First-principles data

Task: estimate the r2SCAN result for cubic Li3Rh2Si2 (space group #217).
Answer: volumetric mass density 4.78 g/cm^3, formation energy ΔE_cp relative to the most competing phases -95 meV atom⁻¹, cohesive energy 4.29 eV atom⁻¹ and total density of states (TDOS) at E_F 0.27 per eV per atom

Q: What does PBE give for tetragonal RbAgTe (space group #129)?
A: The volumetric mass density is 5.25 g/cm^3, the formation energy ΔE_cp relative to the most competing phases is 10 meV atom⁻¹ and the cohesive energy is 2.51 eV atom⁻¹.

Task: estimate the r2SCAN result for tetragonal Th3O4NH (space group #119).
Answer: heat of formation -3.27 eV atom⁻¹

Q: What does r2SCAN give for LaIrPtSi2 (space group I4mm)?
A: The heat of formation is -1.04 eV atom⁻¹.

Task: estimate the r2SCAN result for CaMn2N2 (space group Immm).
Answer: maximum local magnetic moment 3.15 Bohr magnetons, magnetization 0.00 T and energetic preference for ferromagnetism over the lowest-lying alternative ordering -461.4 meV per magnetic atom

Task: estimate the r2SCAN result for Rb3Mo2Cl9 (space group R3m).
Answer: volumetric mass density 3.20 g/cm^3 and cohesive energy 3.50 eV atom⁻¹

Task: estimate the r²SCAN+rVV10 result for KNaThF6 (space group P-3).
Answer: compression modulus 49 GPa

Q: What does r²SCAN+rVV10 give for orthorhombic RbCr2NTe2 (space group #25)?
A: The volumetric mass density is 5.56 g/cm^3, the formation energy ΔE_cp relative to the most competing phases is 184 meV atom⁻¹ and the cohesive energy is 3.68 eV atom⁻¹.

Task: estimate the r2SCAN result for RbCl2 (space group I4/mmm).
Answer: V/N 35.3 Å³ per atom

Q: What does r2SCAN give for hexagonal GdCo3Si2 (space group #191)?
A: The maximum local magnetic moment is 7.07 Bohr magnetons, the magnetization is 1.00 T, the absolute spin polarisation at the Fermi level is 7 % and the energetic preference for ferromagnetism over the lowest-lying alternative ordering is 7.5 meV per magnetic atom.

Task: estimate the r2SCAN result for orthorhombic SrTaCrB6 (space group #44).
Answer: shear modulus 156 GPa and tensile modulus 367 GPa

Q: What does a study of an altermagnet's splitting in HSE06 (with r²SCAN+U's k-mesh correction) give for orthorhombic CaMnCl4 (space group #43)?
A: The HSE06 mean altermagnetic band splitting is 0.058 eV.